Rh$_4$Co (#12)
functional: r2SCAN
remark: doubtful
bulk modulus: 257 GPa

Al$_2$CO (#122), O-site F (F$_\text{O}$), 1 in 8
functional: r2SCAN
calculated widest gap near the Fermi level: 1.926 eV
calculated gap between filled and empty levels: 0.000 eV

Sn$_8$Ge$_7$Si (#1)
functional: PBEsol
remark: doubtful
density of states within about 0.4 eV of the Fermi level: 0.138 states/eV per atom

W$_7$Mo$_5$(100) slab (#12), 13.3 Å film
functional: HSE12s
work function: 4.74 eV

SiN$_2$(110) slab (#205), 7.9 Å film
functional: LDA
calculated band gap: 0.60 eV

Y2I3 (C2/m), neutral Y vacancy (9-fold site), 30-atom cell
functional: HSE06+D3(BJ)
calculated widest gap near the Fermi level: 0.525 eV
calculated gap between filled and empty levels: 0.079 eV
net spin moment of the cell: 3 μB
largest spin moment on one atom: 0.521 μB

LaAuZnAs$_2$(11$\bar{2}$0) slab (#156), 8.6 Å film
functional: r2SCAN
mean distance to the nearest neighbour: 2.600 Å
distance between the film's outermost nuclei: 7.189 Å
shortest distance between two atoms: 2.482 Å

In$_2$Al$_5$GaTe$_3$SeS$_4$ (#8)
functional: HSE06+D3
calculated band gap: 1.20 eV

KCuCl2, (11-20) film, about 10 Å thick (on the ordered crystal's own axes)
functional: r2SCAN
calculated smallest direct gap: 3.479 eV

PbCl$_3$ (#225)
functional: r2SCAN
mean electron effective mass: 0.22 electron masses

La$_5$Ag$_2$Zn (#140), neutral missing La atom (v$_\text{La}$) (14-fold site), 32-atom cell
functional: PBEsol
density of states within about 0.4 eV of the Fermi level: 1.158 states/eV per atom

MgCdO$_2$ (#59)
functional: MS0
hole mass (harmonic mean over directions): 1.259 m_e

ScTaS$_4$ (#10), S-site Bi (Bi$_\text{S}$) (next to 2 Sc and 1 Ta), 1 in 16
functional: r2SCAN+D3(BJ)
lattice constant a: 6.013 Å
lattice constant b: 3.440 Å
lattice constant c: 6.304 Å
mean distance from the doped site to its 3 nearest neighbours: 3.096 Å
change in volume per atom: 3.177 %

MgV$_2$O$_2$F$_8$ (#12), freestanding sheet, 1 layer
functional: rVV10
ionization potential: 9.87 eV

BaTiS$_4$(001) slab (#15), 11.1 Å film
functional: r2SCAN
electron affinity: 3.90 eV

Ba$_2$AgGa$_4$Ge$_3$ (#115), neutral Ga-on-Ge antisite defect (Ga$_\text{Ge}$) (5-fold site), 30-atom cell, from the pure elements
functional: r2SCAN+D3(BJ)-ATM
formation energy: -0.24 eV

ZnWO$_4$(001) slab (#14), 5.1 Å film
functional: HISS
calculated smallest direct gap: 5.083 eV

Co$_5$Ga$_6$(001) slab (#71), 18.0 Å film
functional: PBEsol
surface energy: 1.64 J/m²

HfSnPtSe$_6$ (#146), freestanding sheet, 2 layers
functional: HSE06+D3(BJ)
ionization potential: 6.23 eV

Zn$_3$Mo$_2$O$_9$ (#11)
functional: LDA
calculated widest gap near the Fermi level: 2.936 eV
calculated gap between filled and empty levels: 2.936 eV

Hf$_3$Zr$_2$Mn(100) slab (#65), 4.9 Å film
functional: r2SCAN
mean distance to the nearest neighbour: 2.647 Å
distance between the film's outermost nuclei: 2.657 Å
shortest distance between two atoms: 2.457 Å

Lu$_4$AlGa$_3$C$_4$ (#8)
functional: r2SCAN+SOC
remark: doubtful: it includes the strain energy of another functional's geometry
energy of mixing from LuAlC and LuGaC in the Cmcm structure: -1.733 meV/atom

Ge$_2$Si (#20), neutral missing Ge atom (v$_\text{Ge}$) (site 1 of 3), 24-atom cell
functional: HSE06
calculated gap between filled and empty levels: 0.000 eV

cotunnite-type MnF$_2$
functional: HSEsol
remark: not the ground state
largest spin moment on one atom: 4.470 μB
expt.: MnF2 (rutile, P42/mnm): ordered moment = 5 μB (for Mn)